First-principles data

| Compound | Symmetry | System | Functional | Remark | Result |
|---|---|---|---|---|---|
| SrSnTeO<sub>6</sub> | P312 | - | GW (G0W0@LDA) | - | theoretical bandgap energy 5.02 eV |
| CoPd<sub>5</sub> | P-62m | magnetic configuration: parallel | PBEsol | - | a 4.691 angstrom; length of lattice vector c 4.425 angstrom; D<sub>calc</sub> 11.64 g/cm³; average nearest-neighbour interatomic distance 2.679 angstrom |
| ordered RbKCdSn<sub>0.5</sub>Si<sub>0.5</sub> | Amm2 | - | vdW-DF-cx | doubtful: it includes the strain energy of another functional's geometry | ΔH<sub>f</sub> -0.17 eV per atom |
| ordered Hf<sub>0.5</sub>Ti<sub>0.5</sub>TaSi<sub>4</sub> | P2 | - | rev-vdW-DF2 | - | volume per atom 15.0 Å³/atom |